Simulation summary

Q: What does HSE06 (relaxed in HSE06) give for interstitial H in amorphous In-Sn oxide (In:Sn = 9:1) (remark: a learned potential made the glass; not checked against measurements; the RPA puts such levels lower in energy; some of its traps are shallow in r2SCAN, and may ionise in a larger cell)?
A: The sample-to-sample standard deviation of the +1/-1 charge-state transition level, between the ground-state sites of each charge is 0.06 eV.

Q: What does HSE06 on r2SCAN+rVV10 geometries give for wurtzite GaN co-doped with Ca (4.17% of cation sites) and Sn (4.17% of cation sites) (0 GPa, one Ga44Ca2Sn2N48 quasirandom supercell, lowest of the unconstrained ferroelectric switching paths found, 48 formula units) (remark: not checked against measurements)?
A: The ΔEsw (switching barrier) is 99.5 meV per formula unit.

Task: estimate the r2SCAN+rVV10 result for the ligand transfer F* + SnCl2 → Cl* + SnFCl, which hands Cl to a top Si atom (originally bonded to 3 O and 1 F) on SiO2(101) (α-cristobalite) with 4.9 F nm⁻² (1.63 nm² surface cell).
Answer: length of the Cl–Si bond formed in the reaction, in the product geometry 2.01 angstrom

Q: What does harmonic transition-state theory on RPBE//rev-vdW-DF2 give for the reaction CO* → C* + O* on Si-terminated TaSi2(10-12) precovered with 5.9 O per nm² (surface cell area 1.53 nm²) (remark: the barrier may be too high, as the path starts above the reactants' lowest state; the surface itself rearranges; any barrier to entering the layer is left out)?
A: The log10 of the reactive uptake coefficient at 300 °C, excluding site blocking by the layer is -8.4.

Q: What does optB88-vdW on rev-vdW-DF2 geometries give for an ordered monolayer of the carboxylic acid C5H10O2 (R-COOH → RCOO* + ½ H2, R = butyl) on bare Ru(10-10) (3.49 molecules per nm², 2 per cell) (remark: not checked against measurements; noisy by about 0.05 eV)?
A: The work function of the bare surface is 5.04 eV.

Q: What does r2SCAN ΔSCF on r2SCAN+rVV10 geometries give for a C atom (in C8H11O2Si; bonded to H and 2 C; one of 5 alike) of the adsorbed product of the step N-H* + SiPh(OMe)3 → N-SiPh(OMe)2* + MeOH on β-Si3N4(0001) with 6.0 NH2 and 6.0 NH per nm² (coverage 0.67 per nm²) (remark: not checked against measurements; the product may have lower forms)?
A: The core-level C 1s binding-energy shift (relative to C bonded to H and 2 C in gaseous SiPh(OMe)3, a mean over 2 such atoms) is -1.12 eV, the initial-state part of the C 1s shift (relative to C bonded to H and 2 C in gaseous SiPh(OMe)3, a mean over 2 such atoms) is -0.29 eV and the final-state (screening) part of the C 1s shift (relative to C bonded to H and 2 C in gaseous SiPh(OMe)3, a mean over 2 such atoms) is -0.83 eV.

Task: estimate the r2SCAN+rVV10 result for the reaction B-O + H2 → B-H + H-O of one molecule with one B-O bond in B-doped silica glass with B/Si = 4/15 (simulated as Si30B8O72) (one site chosen for a low-lying TS, bond length 1.37 Å, attacked B neighbors: 3 O, leaving O neighbors: 1 B + 1 Si, B–O–Si angle: 124°) (remark: barely checked against measurements; the glass is a bond-switching model; probably about 0.2 eV too low, to judge by coupled cluster on molecules).
Answer: TS energy (relative to the isolated molecule and bare glass) 1.79 eV and ETS − E(lowest state of the molecule beside the bond) 1.86 eV

Q: What does PBEsol give for the band of the O-H stretch of weakly hydrogen-bonded OH bonded to two Hf (the lower in wavenumber of 2 such; one mode per cell) at the reacting site after the step O-H* + HfCl4 → O-HfCl3* + HCl on amorphous HfO2 surface model (OH coverage = 6.7 nm⁻²) (cell area 1.2 nm²) (remark: not checked against measurements; one small patch, and a learned potential made the glass; the product may have lower forms)?
A: The integrated IR absorption intensity per cell, polarised along the surface normal is 100 km/mol.

Q: What does r2SCAN+rVV10 give for the band of the symmetric C-H stretch of CH2 bonded to two C (2 modes per cell) at the reacting site after the step Ru(EtCp)2 → C14H17Ru* + H* (Ru(EtCp)2 dissociates at a C-H bond of an ethyl's CH3) on bare (111)-oriented Ir (cell area 1.0 nm²) (remark: such values missed their lab check in r2SCAN+rVV10; the product may have lower forms)?
A: The intensity-weighted mean harmonic frequency is 2966 cm-1, the anharmonic wavenumber estimated from a Morse potential is 2830 cm-1 and the harmonic frequency of the deuterated isotopologue (D replacing H) is 2157 cm-1.

Task: estimate the HSE06 on r2SCAN geometries result for an O atom (of a hydroxyl; neighbours Ga at 1.91 Å (which has 5 O), Ga at 1.95 Å (3 O); H at 1.007 Å; 1.01 Å from the defect) at interstitial H (charge -1; as a hydroxyl; nearest metals Ga at 2.4 Å, Ga at 2.5 Å, Ga at 2.6 Å, Ga at 2.6 Å and Ga at 2.9 Å) in amorphous Ga-Zn-O with Ga:Zn = 5:1 (remark: such values missed their lab check; a learned potential made the glass; metals trap two of the electrons; includes a lasting rearrangement of the glass).
Answer: ¹⁷O quadrupole coupling constant (C_Q) 6.95 MHz and quadrupole asymmetry parameter η 0.25

Task: estimate the r2SCAN on HSE06 geometries result for a complex of chlorine substituting for oxygen and calcium substituting for aluminum in α-Al2O3 in R-3c (charge +2, spin 1, about C1 symmetry, nucleus: Al with 6 O at 1.80 to 2.11 Å, 5.9 Å from the atom with the most spin).
Answer: Voronoi spin population of the atom -0.004 electrons

Q: What does r2SCAN give for a complex of oxygen substituting for nitrogen and iron substituting for gallium in GaN (ground-state configuration in each charge state) (remark: not checked against measurements)?
A: The relaxation volume of the defect with charge 0 is 2.5 Å³, the strain derivative of the formation energy in charge state 0 under tensile biaxial strain in the (001) plane is -61 meV/%, the strain derivative of the defect formation energy for uniaxial stress along [100] (tensile strain positive), charge state 0, minimum over defect orientations is -21 meV/% and the highest slope of formation energy vs. tensile strain among defect orientations, uniaxial stress along [100], charge 0 is -19 meV/%.

Q: What does r2SCAN+rVV10 give for the band of the umbrella of CH3 bonded to C (one mode per cell) at the reacting site after the step Si-H* + Ru(EtCp)(dmpd) → Si-Ru(EtCp)* + Hdmpd (dmpd = 2,4-dimethylpentadienyl) on Si(100)-(2×1), with one H on each dimer atom (1.2 nm² cell) (remark: not checked against measurements; the product may have lower forms)?
A: The integrated IR absorption intensity per cell, polarised along the surface normal is 0.5 km/mol.

Task: estimate the ωB97M-V/SMD//B3LYP-D4 result for the second transition state in the aqueous cleavage of the Si-O bond of Si(CH3)(OH)2-OSi(OH)3 (a cluster model of a low-k organosilicate) by H2PO4⁻ (3 further explicit waters, etchant at 1 mol/L, associative path; at this point: Si-O breaks and H transfer).
Answer: Si-O Wiberg bond order (bond to the leaving group) 0.35, intrinsic atomic orbital (IAO) charge on the Si center 1.77 e and q_IAO(leaving O) -0.95 e

Task: estimate the HSE06-D3(BJ)//r2SCAN+rVV10 result for the etch step *NH + HCl(g) → Cl (on 1 Al) + *NH-H (HCl splitting its H-Cl bond) on AlN(10-10), with one F on each top Al and one H on each top N (0.93 nm² cell).
Answer: calculated pre-reaction bandgap of the thin slab with surface states 6.05 eV, vacuum-referenced highest occupied eigenvalue of the slab prior to the step -9.18 eV, E_LUMO (slab, before reaction, vs. vacuum) -3.14 eV and calculated thin-slab band gap including surface states at the transition state 6.04 eV

Task: estimate the r2SCAN result for Al solute in TiSi2 in Cmcm (chemical potentials bounded by the elemental phases or spontaneous vacancy formation, competing compounds not considered) (remark: this method missed its lab check).
Answer: activation energy for Si-vacancy-mediated diffusion at equilibrium under Ti-rich conditions, referenced to the most stable site 0.92 eV and equilibrium activation energy for diffusion by the Si vacancy mechanism, relative to its most stable site (Si-rich limit) 1.63 eV

Q: What does r2SCAN give for a Zn atom (bonded to 5 O; 3.60 Å from the defect) at an O vacancy holding one H (charge +1; as H on metal; the missing O was bonded to 4 Zn; nearest metals Zn at 1.9 Å, Zn at 2.0 Å, Zn at 2.0 Å, Zn at 2.4 Å and Zn at 3.1 Å) in amorphous Ga-Zn oxide (Ga:Zn = 1:5) (remark: not checked against measurements; a learned potential made the glass; without the cell's charged background, about 0.2 eV higher per unit of positive charge; with the core hole its sign may differ)?
A: The Zn 1s binding energy shift in the initial-state approximation, relative to the Zn mean in the pristine film is 0.06 eV and the initial-state ΔBE(Zn 1s) vs. the same atom without the defect is -0.11 eV.

Task: estimate the rev-vdW-DF2 result for the band of the antisymmetric Mo-N stretch of N bonded to two C and two Mo (mixed with the skeletal bend at N bonded to two C and two Mo; one mode per cell) at the reacting site before the step NMe2* → MeN=CH2* + H* (earlier: NMe2 is adsorbed alone) on bare (110)-oriented Mo (cell area 1.1 nm²).
Answer: ⟨d⟩ of the stretching bonds 2.205 angstrom

Q: What does ωB97X-D3(BJ) give for the encounter complex in the gas-phase protolytic reaction of Ti(CH3)Cl3 with CH3OH yielding Ti(CH3O)(CH3)Cl2 and HCl (S = 0)?
A: The interatomic distance R(Ti-Cl) for the bond cleaved during the reaction is 2.25 angstrom, the bond order (Mayer) of the Ti–Cl bond broken on going from reactants to products is 0.98, the interatomic distance R(H-O) for the bond cleaved during the reaction is 0.97 angstrom, the bond order (Mayer) of the H–O bond broken on going from reactants to products is 0.93, the r_Ti–O (bond formed during the reaction) is 2.23 angstrom and the Ti–O Mayer BO (bond made in the reaction) is 0.30.

Task: estimate the HISS result for oxygen-vacancy–hydrogen complex near the interface of an amorphous La2O3 film on amorphous SiO2 (at a depth of 6.0 Å in amorphous SiO2 from interface 1) (remark: one site in one model; includes a wider rearrangement of the stack; not checked against measurements).
Answer: reaction energy for defect passivation using H2 molecules as source or sink of atoms, Fermi level at the middle of the amorphous La2O3 band gap (exothermic negative) 0.28 eV

Task: estimate the r2SCAN+rVV10 result for an O vacancy near the interface of SiO2 on polar GaN surfaces (6.1 Å into the amorphous SiO2 from interface 1, the Ga face, (0001), of GaN against SiO2, total charge 0, reaction: Si-Si + HF → Si-F + H-Si) (remark: one path at one site in one model; may include a change elsewhere in the stack; not checked against measurements).
Answer: activation barrier in the forward direction 1.11 eV, back-reaction barrier, Eb,rev 3.96 eV and energy difference between final and initial states, E_f − Ei -2.85 eV

Q: What does HSE06 on r2SCAN geometries give for a Ga atom (with a share of the trapped electrons; neighbours O at 1.95, 1.97 and 1.98 Å; nearest metal Ga at 2.47 Å; 2.58 Å from the defect) at interstitial H (charge -1; as a hydroxyl; nearest metals Ga at 2.4 Å, Ga at 2.4 Å, Ga at 2.6 Å, Ga at 2.6 Å and Ga at 2.6 Å) in amorphous Ga2O3 (remark: such values missed their lab check; a learned potential made the glass; metals trap two of the electrons; includes a lasting rearrangement of the glass)?
A: The ⁷¹Ga C_Q is -24.8 MHz and the quadrupole asymmetry parameter η is 0.44.

Task: estimate the r2SCAN result for a single Ni impurity atom in fluorosilicate glass (FSG) (SiOF) with 7% F (charge state +2, averaged over the lowest-energy site in each cell) (remark: this method missed its lab check; the glass is a bond-switching model).
Answer: NN distance around Ni 1.99 angstrom

Q: What does r2SCAN+rVV10//rev-vdW-DF2 give for the reaction CH3C* → CH3* + C* on Al/Cu-terminated η2-CuAl(001) (axes b < c < a) (remark: the same calculation in rev-vdW-DF2 missed its lab check)?
A: The Ea from the adsorbed reactant is 2.02 eV.